Calculated properties

Within PBEsol, the band of the bend of OH bonded to Si (the highest in wavenumber of 3 such; one mode per cell) at the reacting site after the step Hf-O-H* + ZnEt2 → Hf-O-ZnEt* + C2H6 (earlier: HfCl4 binds at O-H and loses Cl as HCl, then H2O replaces the grafted group's Cl with OH, releasing HCl (three times)) on α-cristobalite SiO2(101) with 4.9 single silanols per nm² (1.6 nm² cell) (remark: not checked against measurements; another conformer than in r2SCAN+rVV10; the product may have lower forms) is found to have an integrated IR absorption intensity per cell, polarised along the surface normal of 73 km/mol.